Calculated properties

We ran scalar-relativistic r²SCAN on the Na + Cd system (two neutral atoms in free space) (spin-polarized (unrestricted), lowest state found) and found that its expectation value of the total spin-squared operator S² at r = 0.5 Å is 0.76, its expectation value of the total spin-squared operator S² at r = 0.6 Å is 0.77, its expectation value of the total spin-squared operator S² at r = 0.7 Å is 0.77, its expectation value of the total spin-squared operator S² at r = 0.8 Å is 3.75, its expectation value of the total spin-squared operator S² at r = 0.9 Å is 3.76 and its expectation value of the total spin-squared operator S² at r = 1 Å is 3.75.
When the Ne + Ta system (two neutral atoms in free space) (spin-polarized (unrestricted), lowest state found) is calculated with scalar-relativistic r²SCAN, the expectation value of the total spin-squared operator S² at r = 1.2 Å is 0.76, the expectation value of the total spin-squared operator S² at r = 1.3 Å is 3.79, the expectation value of the total spin-squared operator S² at r = 1.4 Å is 3.79, the expectation value of the total spin-squared operator S² at r = 1.5 Å is 3.79, the expectation value of the total spin-squared operator S² at r = 1.6 Å is 3.81 and the expectation value of the total spin-squared operator S² at r = 1.8 Å is 3.78.